First-principles data

Crystal, Symmetry, Functional, Mean distance d_avg of the 10 nearest atoms from the Bi site [angstrom]
BiIn2Au6, "C2/m, #12", DFT-r2SCAN, 3.019